Calculated properties

| Compound | Case | Functional | Remark | Arrhenius activation energy for reaction from the adsorbed state (250 °C) [eV] | log10 of the first-order rate constant for reaction of the adsorbed species, in s⁻¹, at 250 °C | Decadic logarithm of the reverse reaction rate constant, k in s⁻¹, at 250 °C | Decadic logarithm of the reaction probability per incident molecule at 250 °C |
|---|---|---|---|---|---|---|---|
| amorphous HfO2 with 6.7 OH per nm² | reaction O-H* + Hf(OiPr)4 → O-Hf(OiPr)3* + iPrOH (Hf(OiPr)4 = tetraisopropoxohafnium), 2.39 nm² cell, gas at 10 Pa | transition-state theory on HSE06-D3(BJ)//r2SCAN+rVV10 | r2SCAN+rVV10 missed its lab check on sticking probabilities; one patch of a glass that a learned potential made | 0.75 | 5.5 | 12.8 | 0.0 |